hydroxyl-covered monoclinic ZrO<sub>2</sub>(-111) with a bridging OH density of 4.5 × 10¹⁴ cm⁻², Cl atom (in ClF; bonded to F, and to 2 O of the surface) of reacted ClF3 (split into ClF (on O) and 2 × F (on Zr)), adsorbed at a surface density of 0.75 × 10¹⁴ per cm² by r²SCAN+rVV10 (remark: other products may be lower) -> r(Cl-F) 1.88 angstrom, d<sub>min</sub>(Cl_ads–O_surf) 1.73 angstrom, longest Cl–O(surf) bond length 1.78 angstrom, height z (z = 0 at the top heavy atom of the adsorbate-free surface) 1.0 angstrom